Simulation summary

Compound & Theory & Remark & Result \\
\hline
melt-quenched amorphous Al₃₀.₃Zr₈.₁O₆₁.₆ & r2SCAN+rVV10 & a learned potential made the glass; this method failed its lab check; its conductivities tend to be low & thermal conductivity at 600 K from Allen-Feldman theory 1.62 W/mK \\
melt-quenched amorphous germanium-antimony-tellurium-selenium (47 at.% Ge, 9 at.% Sb, 15 at.% Te and 29 at.% Se) & r2SCAN+rVV10 & a learned potential made the glass; this method failed its lab check; its conductivities tend to be low & thermal conductivity at 600 K from Allen-Feldman theory 0.190 W/mK \\
amorphous nickel-silicon (61 at.% Ni and 39 at.% Si) & r²SCAN & a learned potential made the glass & c_v (harmonic, 100 K) 0.246 kJ/(kg K); c_v (harmonic, 150 K) 0.350 kJ/(kg K); c_v (harmonic, 200 K) 0.412 kJ/(kg K); c_v (harmonic, 250 K) 0.449 kJ/(kg K); c_v (harmonic, 300 K) 0.472 kJ/(kg K); c_v (harmonic, 400 K) 0.497 kJ/(kg K) \\
melt-quenched amorphous germanium-silicon-arsenic-selenium (11 at.% Ge, 10 at.% Si, 17 at.% As and 62 at.% Se) & r2SCAN+rVV10 & a learned potential made the glass & average Z*(As) 1.32 e; average Z*(Ge) 2.32 e; average Z*(Se) -1.15 e; average Z*(Si) 2.36 e \\